Calculated properties

Crystal & Space group & System & Theory & Remark & Result \\
\hline
PdBr$_2$ & R$\bar{3}$m & nanosheet, N = 3 layers & DFT-LDA & - & electronic DOS in a window of about ±0.2 eV centered on the Fermi energy 1.722 states/eV per atom \\
HfPtBi & I4mm & (110) surface, 12.1 Å film & WC & doubtful & electronic DOS in a window of about ±0.2 eV centered on the Fermi energy 0.555 states/eV per atom \\
MnFeNi$_2$(100) surface & I$\bar{4}$m2 & film thickness 3.6 Å & GGA-PBEsol & - & electronic DOS in a window of about ±0.2 eV centered on the Fermi energy 1.056 states/eV per atom; degree of spin polarisation around E$_F$ -61.77 %; maximum spin magnetic moment on a single atom 4.073 μ_B \\
pyrite CuS$_2$(001) surface & - & film thickness 11.4 Å & r2SCAN meta-GGA & - & electronic DOS in a window of about ±0.2 eV centered on the Fermi energy 0.501 states/eV per atom \\